DFT results

* Mo2CoS4 [C2/m], (001) surface, 10.8 Å film: MACE-MPA-0 (machine-learned potential) surface formation energy 1.59 J m⁻²
* Ru (ruthenium metal), (0001) facet, 10.6 Å thick film: r2SCAN+SOC (remark: doubtful: it includes the strain energy of another functional's geometry) surface formation energy 2.82 J m⁻²
* PdTeSe [P3m1], (11-20) facet, 4.0 Å thick film: SevenNet-l3i5 (machine-learned potential) surface formation energy 0.19 J m⁻²
* TiRuGe [P4/nmm], (001) facet, 6.1 Å thick film: PET-MAD-S 1.6 (machine-learned potential) surface formation energy 1.03 J m⁻²